DFT results

r2SCAN+rVV10 with HSE06 band edges gives scandium trialuminide (111) in contact with YLF (101) an electron Schottky barrier of 3.28 eV.
r2SCAN+rVV10 predicts that a P63/mmc rhodium monotelluride (10-10)/P42/mnm chromium dioxide (110) stack has an interface separation energy of 0.72 J/m2, a shortest interatomic distance across the interface of 1.92 Å and a contact potential difference Φ(RhTe) − Φ(CrO2) of -1.28 eV.
r2SCAN+rVV10 gives a P4/mmm TaRu (101)/Fm-3m lanthanum monoselenide (100) stack an interface separation energy of 1.96 J/m2, a shortest interatomic distance across the interface of 2.74 Å and a contact potential difference Φ(TaRu) − Φ(LaSe) of 2.40 eV.
r2SCAN with HSE06 band edges gives the NbAu2/AlGaN2 (000-1) contact (remark: this method failed its lab check) an electron Schottky barrier of 2.12 eV and a hole Schottky barrier of 2.06 eV.
r2SCAN+rVV10 with HSE06 band edges predicts that the Pnma distrontium germanide (010)/R-3m KNdTe2 (0001) heterointerface (remark: 4f levels left out) has a valence band lineup (Sr2Ge measured from KNdTe2) of 1.33 eV and a conduction band lineup (Sr2Ge measured from KNdTe2) of 0.52 eV.
r2SCAN+rVV10 with HSE06 band edges gives the platinum (111)–molybdenum diselenide monolayer interface (remark: this method failed a lab check: a barrier's change between two contacts, against spectra) an electron Schottky barrier of 1.042 eV and a hole Schottky barrier of 0.763 eV.
a dielectric-dependent hybrid + SOC gives β-(Al0.25Ga0.75)2O3/β-Al0.5In0.25Ga1.25O3 (substrate: β-Ga2O3(010)) a conduction band lineup (β-Al0.5In0.25Ga1.25O3 measured from β-(Al0.25Ga0.75)2O3) of -0.234 eV, a calculated band gap Eg of β-(Al0.25Ga0.75)2O3 of 5.440 eV and a calculated band gap Eg of β-Al0.5In0.25Ga1.25O3 of 5.172 eV.
r2SCAN+rVV10 with HSE06 band edges gives Pt3Sn (111) in contact with polar orthorhombic hafnia-type zirconia (210) an electron Schottky barrier of 2.64 eV.
r2SCAN+rVV10 predicts that a P63/mmc lanthanum (0001)/R-3m Ba3Nb2O8 (0001) stack (remark: this method failed a lab check: work of separation) has an interface separation energy of 0.84 J/m2.
r2SCAN+rVV10 with HSE06 band edges gives Pmmn RuB2(001) on P63mc AlN(11-20) (remark: this method failed a lab check: a barrier's change between two metals on one substrate) an electron Schottky barrier of 3.06 eV and a hole Schottky barrier of 2.58 eV.
r²SCAN predicts that the dicalcium nitride/cadmium sulfide (0001) contact has an interfacial energy of -2.66 J/m2.
r²SCAN gives an aluminum/hafnium oxide gate stack (remark: a learned potential made the glass; this method failed a lab check: effective work function on HfO₂) an effective work function of the metal on the dielectric of 3.406 eV.